Computed values

(10-10)-oriented hexagonal Ru<sub>3</sub>V surface [P6<sub>3</sub>/mmc], 4.7 Å film by r2SCAN+SOC → surface formation energy 2.60 J/m^2
cubic ordered Fe<sub>3</sub>Si<sub>0.75</sub>Ge<sub>0.25</sub> [Pm-3m] by SevenNet-0 (machine-learned potential) → bulk modulus K 177 GPa
tetragonal Pd<sub>4</sub>Mo<sub>4</sub>W<sub>7</sub>V [I4mm] by r2SCAN (remark: doubtful: the average over energy may be far from the value at the Fermi level itself, and can even change the other way) → mean density of states in a window of roughly ±0.4 eV centred on E<sub>F</sub> 0.704 states/eV per atom
monoclinic ZrSiGe [Pm] by AM05 → calculated band gap E<sub>g</sub> 0.00 eV
orthorhombic Fe<sub>2</sub>CuS<sub>3</sub> [Pnma], neutral H in an interstitial position, 24-atom cell, from the pure elements by AM05 (remark: doubtful: it includes the strain energy of another functional's geometry) → formation enthalpy 0.25 eV
tetragonal Pt<sub>8</sub>Sb [I4/mmm] by PBEsol (remark: without LO-TO splitting) → ω<sub>max</sub>(Γ) 168 1/cm
monoclinic PtSn<sub>2</sub>VS<sub>8</sub> [Cm], atomically thin sheet, 1 layer by LDA (remark: doubtful) → IP 5.79 eV
(0 1 0)-oriented monoclinic Nb<sub>2</sub>Te<sub>3</sub> surface [P2<sub>1</sub>/m], 5.4 Å film by PET-OMAD-S (machine-learned potential) → surface formation energy 0.73 J/m^2